Calculated properties

Q: What does r2SCAN+SOC give for a (100) slab of AuCu2SiS4 [No. 121] (d_slab = 8.0 Å)?
A: The E_vac − E_F is 6.24 eV.

Q: What does PBEsol give for a (101) slab of ZrNb4Mn5 [No. 123] (d_slab = 9.0 Å)?
A: The E_vac − E_F is 3.93 eV.

Q: What does PBEsol give for a (100) slab of molybdenum diphosphide [No. 36] (d_slab = 4.7 Å)?
A: The E_vac − E_F is 4.42 eV.

Task: estimate the LDA result for the (100) surface of Au2Ag2SnBi [I4mm] (4.1 Å film).
Answer: E_vac − E_F 4.01 eV

Task: estimate the LDA result for Sb substituting for Se in a sheet of Nb2WS4Se2 (1 in 8) (remark: doubtful).
Answer: E_vac − E_F 6.06 eV

Q: What does vdW-DF-cx give for a slab model of the (001) surface of NbV6Mo2 (thickness ≈ 9 Å, indices referred to the ordered cell)?
A: The E_vac − E_F is 3.25 eV.

Q: What does HSE06 give for a (110) slab of Nb2MoNi [No. 123] (d_slab = 9.1 Å)?
A: The E_vac − E_F is 4.45 eV.

Q: What does HISS give for a (11-20) slab of FeIr2Pd [No. 160] (d_slab = 4.0 Å) (remark: doubtful)?
A: The E_vac − E_F is 4.30 eV.

Q: What does optB88-vdW give for a (100) slab of LaFeSi2 [No. 63] (d_slab = 10.3 Å) (remark: doubtful)?
A: The E_vac − E_F is 3.32 eV.

Task: estimate the LDA result for the (110) surface of MgScNiCu [F-43m] (8.8 Å film).
Answer: E_vac − E_F 3.15 eV

Q: What does HSE06 give for a (010) slab of Ta5Co [No. 65] (d_slab = 6.6 Å)?
A: The E_vac − E_F is 4.81 eV.

Task: estimate the HSE06 result for the (001) surface of GdRu4Sn6 [I-42m] (9.8 Å film).
Answer: E_vac − E_F 4.76 eV